[DFT-PBEsol] Cs2ScBr5 in P4/mmm: lowest optical phonon at the zone centre (negative if imaginary) = 36.98 cm⁻¹, mean electronic relative permittivity = 3.155, long-wavelength refractive index (mean over directions) = 1.776, birefringence (extraordinary less ordinary index) = 0.079
[SevenNet-l3i5 (machine-learned potential)] CaSiSeO6 in P312: lowest optical phonon at the zone centre (negative if imaginary) = 168.0 cm⁻¹
[PET-OMat-S (machine-learned potential)] IrAgNi2Al4 in R-3m: lowest optical phonon at the zone centre (negative if imaginary) = 68.91 cm⁻¹
[SG4] AgMgPS2O2 in C2: lowest optical phonon at the zone centre (negative if imaginary) = 55.78 cm⁻¹
[DFT-PBEsol] NbMoMgC in P-3m1: lowest optical phonon at the zone centre (negative if imaginary) = 58.14 cm⁻¹
[DFT-PBEsol] Cs2MgSnS4 in I-42m: lowest optical phonon at the zone centre (negative if imaginary) = 44.75 cm⁻¹, mean electronic relative permittivity = 4.500, long-wavelength refractive index (mean over directions) = 2.121, birefringence (extraordinary less ordinary index) = 0.140
[DFT (LDA)] MnRu2In3 in P4/mmm: lowest optical phonon at the zone centre (negative if imaginary) = 88.12 cm⁻¹
[PET-OMat-S (machine-learned potential)] SnNi4S4 in I-42m: lowest optical phonon at the zone centre (negative if imaginary) = 20.75 cm⁻¹
[MACE-MPA-0+D3(BJ) (machine-learned potential)] Bi2LaGaO6 in R3: lowest optical phonon at the zone centre (negative if imaginary) = 77.42 cm⁻¹
[DFT-HSE06] WRh3 in I4/mmm: lowest optical phonon at the zone centre (negative if imaginary) = 89.27 cm⁻¹
[HSE06+D3(BJ)] C6HBr2N3O6 in C2, at 1.5 GPa: lowest optical phonon at the zone centre (negative if imaginary) = 46.77 cm⁻¹
[DFT-PBEsol] RbLi2YCl6 in R-3: lowest optical phonon at the zone centre (negative if imaginary) = 48.02 cm⁻¹
[MACE-MPA-0 (machine-learned potential)] Ba2CdSeO6 in Fm-3m: lowest optical phonon at the zone centre (negative if imaginary) = 89.19 cm⁻¹
[DFT-PBEsol] Ge2Si7C in Imm2: lowest optical phonon at the zone centre (negative if imaginary) = 77.02 cm⁻¹
[DFT-r2SCAN] LuTi3N4 in P63/mmc: lowest optical phonon at the zone centre (negative if imaginary) = 68.89 cm⁻¹
[HISS] CaGaAsO in P63mc: lowest optical phonon at the zone centre (negative if imaginary) = 54.81 cm⁻¹